First-principles data

| Formula | Space group | System | Theory | Remark | Result |
|---|---|---|---|---|---|
| paratellurite (tellurium(IV) oxide) | - | Fe<sub>i</sub> defect | r2SCAN meta-GGA | this charge state isn't settled | distance between Fe and its nearest neighbor O in the +5 charge state 1.69 Å; distance between Fe and its nearest neighbor O in the +4 charge state 1.83 Å; distance between Fe and its nearest neighbor O in the +3 charge state 1.88 Å; distance between Fe and its nearest neighbor O in the +2 charge state 1.96 Å; distance between Fe and its nearest neighbor O in the -1 charge state 1.83 Å; distance between Fe and its nearest neighbor O in the -3 charge state 1.90 Å |
| zinc-blende AlAs | F-43m | Zr on Al's site, charge +1 | PBEsol (partly with r2SCAN force constants) + T-matrix | not checked against measurements; the defect's scattering is probably a little low; a charged defect's resonance can depend on the cell's size | f<sub>res</sub>,min from the phonon scattering phase shifts, sharp or broad resonance 1.8 THz |